formula & system & functional & remark & result \\
\hline
substitutional potassium on an tantalum site in a-Ta$_{2}$N & site-averaged & r²SCAN & a learned potential made the glass & Bader effective charge of K, positive for electron loss 0.58 e; atomic volume of K from Bader analysis 13.4 Å3; local magnetic moment of K 0.0 μB; first-neighbour distance of the K atom 2.45 Å \\
scission of surface-bound CHC into surface-bound CH and a carbon adatom on the Al/Ir termination of IrAl(110) & - & r2SCAN+rVV10//rev-vdW-DF2 & the same calculation in rev-vdW-DF2 missed its lab check & forward barrier E$_{a}$,fwd, referenced to the adsorbed reactant 2.21 eV \\